With LAK on r2SCAN geometries, we obtain for an O atom (bonded to 2 In and 1 Ga; 2.68 Å from the defect) at interstitial H (charge -1; as H on metal; nearest metals Zn at 1.7 Å, In at 1.8 Å, Zn at 2.9 Å, In at 3.2 Å and Ga at 3.3 Å) in amorphous InGaZnO$_4$ with a low mass density of 4.75 g cm⁻³ (remark: such values missed their lab check; a learned potential made the glass; usually not the lowest form at this charge) an oxygen-17 quadrupolar coupling C_Q of 4.95 MHz.